{"formula": "monoclinic Nb2Ni7 (010) surface", "sg": "C2/m, #12", "case": "non-spin-polarized", "xc": "DFT-r2SCAN", "electron work function [eV]": 4.5}
{"formula": "tetragonal LaMg6Ge2 (102) surface", "sg": "P4/mmm, #123", "xc": "DFT-r2SCAN", "electron work function [eV]": 3.5}
{"formula": "hexagonal Ca10Pb3Bi3 (30-34) surface", "sg": "P-62m, #189", "xc": "r²SCAN+rVV10", "electron work function [eV]": 3.5}
{"formula": "trigonal Mn4FeGe3 (2-1-12) surface", "sg": "P-31m, #162", "xc": "DFT-r2SCAN", "electron work function [eV]": 4.3}
{"formula": "Ti6O2N", "sg": "P-31m", "case": "(2-1-11) surface", "xc": "DFT-r2SCAN", "electron work function [eV]": 3.7}
{"formula": "monoclinic SrCa3Cu (101) surface", "sg": "P21/m, #11", "xc": "DFT-r2SCAN", "electron work function [eV]": 2.9}
{"formula": "monoclinic Fe2Co5 (31-1) surface", "sg": "C2/m, #12", "xc": "DFT-r2SCAN", "electron work function [eV]": 4.8}
{"formula": "orthorhombic Rh3Si4 (011) surface", "sg": "Pnma, #62", "xc": "DFT-r2SCAN", "electron work function [eV]": 4.8}